amorphous Ta2O5, reaction Ta-O + CH3OH → Ta-OCH3 + H-O of one molecule with one Ta-O bond, at one 2.11 Å bond picked as typical, with the attacked Ta bonded to 6 O, and the leaving O to 3 Ta at angles of 104° and 127° to the bond
functional: PBE0-D3(BJ) on r²SCAN+rVV10 geometries
remark: a learned potential made the glass
theoretical Γ-point band gap of the cell before the molecule is introduced: 5.52 eV
theoretical HOMO–LUMO gap of the reactant-complex cell at Γ: 5.43 eV

surface reaction Ni(CO)4(a) → Ni(CO)3(a) + CO(a) on Si-terminated NiSi2(111) with I preadsorbed at 5.2 atoms nm⁻², slab cell with a surface area of 1.15 nm²
functional: rev-vdW-DF2
remark: this method missed its lab check on clean surfaces' barriers; only an estimate, as no saddle converged; it binds differently on the clean surface
difference in gas-referenced transition-state energy between the covered and clean surfaces (covered − clean): 0.46 eV